TiN/Al0.67Sc0.33N/TiN stack in short circuit ((0001)-oriented wurtzite film, Ti-terminated (111) electrodes), 8 cation planes thick, ordered alloy with zigzag chains of the rarer cation, rock-salt TiN strained to fit the film, single domain, with In in place of all the outermost cations at its top interface, polarized away from the top interface, planes counted from the interface that the polarization points away from
functional: r²SCAN+rVV10
remark: not checked against measurements; the electrode is strained by up to 5.6%; an interface reacted
DOS(E_F) of cation plane 7: 0.012 per eV per cation
DOS(E_F) of cation plane 8: 0.045 per eV per cation